Calculations on LaGaSi2 (P-3m1) with PET-MAD-S 1.6 (machine-learned potential) yield an elastic constant C11 of 110.8 GPa, an elastic constant C12 of 41.72 GPa, an elastic constant C13 of 51.81 GPa, an elastic constant C33 of 109.5 GPa and an elastic constant C44 of -44.59 GPa.